Within MACE-MPA-0 (machine-learned potential), Mg2LuTaO6 [R3, No. 146] is found to have a C44 of 84.41 GPa, a Poisson's ratio from the Hill-averaged bulk and shear moduli of 0.268, a polycrystalline longitudinal elastic wave velocity v_l of 6.085 km/s, a S-wave velocity of the polycrystalline material of 3.424 km/s and a Θ_D (elastic) of 498.8 K.

Within PBEsol, MoAs2 (molybdenum diarsenide) [Cmc21, No. 36] (+2% equibiaxial strain in (001)) is found to have a N(E) within ~0.2 eV of E_F of 0.213 states/eV per atom, an E_strained − E_unstrained of 11.89 meV/atom and an average in-plane stress (tensile positive) of 5.650 GPa.

PtCo3Ni [R3m, No. 160] (under uniaxial strain of +0.75% in the [010] direction) was studied in PBEsol, where its N(E) within ~0.2 eV of E_F equals 1.136 states/eV per atom, its spin polarisation near the Fermi level equals -71.69 %, its largest local spin magnetic moment μ_spin equals 1.805 μ_B, its E_strained − E_unstrained equals 0.664 meV/atom and its longitudinal stress in uniaxial tension (+) or compression (−) equals 2.446 GPa.

Pt5SnSb [P4/mmm] was studied in SCAN, where its N(E) within ~0.2 eV of E_F equals 0.419 states/eV per atom.

Within HSE06, MgMnMo2O8 [P2, No. 3] is found to have a magnetic moment per atom of 0.42 μB per atom.

Within r2SCAN, Ta2TiMoSi4 [Pmm2, No. 25] (under uniaxial strain of +1% in the [010] direction) is found to have a longest Mo bond length in the first coordination shell of 2.593 angstrom and an average transverse strain of -0.465 %.

NaTbS2 [R-3m] was studied in r2SCAN, where its V/N equals 22.7 Å3/atom.

ZrAu6Al [P4/mmm, No. 123] was studied in r²SCAN+SOC, where its N(E) within ~0.2 eV of E_F equals 0.552 states/eV per atom.

Mg2BeCd3Se6 [P3m1, No. 156] was studied in LMBJ, where its harmonic mean of the directional hole effective masses equals 0.583 m_e.

Ag2PdO2 [Immm, No. 71] (+1% equibiaxial strain in (010)) was studied in LDA, where its E_strained − E_unstrained equals 1.543 meV/atom and its average in-plane stress (tensile positive) equals 1.829 GPa.

NbWMo6 [P4/mmm] was studied in r2SCAN, where its V/N equals 16.0 Å3/atom.

AgSb2Br12 [P-1] was studied in HISS, where its theoretical E_g equals 0.00 eV.